According to r2SCAN meta-GGA, the (100) surface of Ca2Fe2N3 in C2/m has a surface energy of 0.94 J/m².

According to r2SCAN meta-GGA, the (110) face of distrontium iridium tetroxide (Sr2IrO4) in Pbam, No. 55 has a surface energy of 1.07 J/m².

At the r2SCAN meta-GGA level, Ca3PdN in Pnma, No. 62 shows a magnetic moment of 0.00 μB per atom.

At the r2SCAN+U+rVV10 level, the (011) face of Ni(NO3)2·2H2O in P2_1/c, No. 14 shows a surface energy of 0.41 J/m².